Calculated properties

Task: estimate the r2SCAN+U and HSE06 result for BaWF$_7$ (P2$_1$/m, #11) (remark: has imaginary modes).
Answer: optical dielectric constant 2.42, refractive index n 1.55, birefringence δ 0.029, optical reflectivity at photon energies below E$_g$ 0.047, electronic polarizability α$_e$ 9.94 Å³ per formula unit and highest polar LO phonon frequency 656 1/cm

Task: estimate the r²SCAN result for InAlO$_3$ (Pnma, #62).
Answer: optical dielectric constant 3.98, ionic part of the relative permittivity 16.3, refractive index n 2.00, birefringence δ 0.027, optical reflectivity at photon energies below E$_g$ 0.110 and electronic polarizability α$_e$ 5.82 Å³ per formula unit

Q: What does HSE06 give for zabuyelite (Li$_2$CO$_3$)?
A: The optical dielectric constant is 2.30, the refractive index n is 1.52, the birefringence δ is 0.140, the optical reflectivity at photon energies below E$_g$ is 0.042 and the electronic polarizability α$_e$ is 4.16 Å³ per formula unit.
In experiments on it, the refractive index is 1.43 (monoclinic, at 589 nm, lower of two listed values).

Task: estimate the r2SCAN+rVV10 and HSE06 result for Rb$_3$NiO$_2$ (P4$_2$/mnm, #136).
Answer: optical dielectric constant 3.19, ionic part of the relative permittivity 9.33, refractive index n 1.79, birefringence δ 0.032, optical reflectivity at photon energies below E$_g$ 0.079 and electronic polarizability α$_e$ 14.1 Å³ per formula unit

Task: estimate the r2SCAN and r2SCAN+rVV10 result for MgCdTeSe (Cc, #9).
Answer: optical dielectric constant 5.65, ionic part of the relative permittivity 2.82, refractive index n 2.38, birefringence δ 0.008, optical reflectivity at photon energies below E$_g$ 0.166 and electronic polarizability α$_e$ 17.6 Å³ per formula unit

Task: estimate the HSE06 result for BaBiO(AsO$_4$) (P$\bar{1}$, #2).
Answer: optical dielectric constant 3.42, refractive index n 1.85, birefringence δ 0.137, optical reflectivity at photon energies below E$_g$ 0.089 and electronic polarizability α$_e$ 14.7 Å³ per formula unit

Task: estimate the HSE06 result for RuAsTe (P21/c).
Answer: optical dielectric constant 16.0, refractive index n 3.99, birefringence δ 0.332, optical reflectivity at photon energies below E$_g$ 0.359 and electronic polarizability α$_e$ 11.9 Å³ per formula unit

Q: What does r²SCAN give for GaAl$_3$N$_4$ (Pm, #6)?
A: The optical dielectric constant is 4.47, the ionic part of the relative permittivity is 4.08, the refractive index n is 2.11, the birefringence δ is 0.039, the optical reflectivity at photon energies below E$_g$ is 0.128 and the electronic polarizability α$_e$ is 10.9 Å³ per formula unit.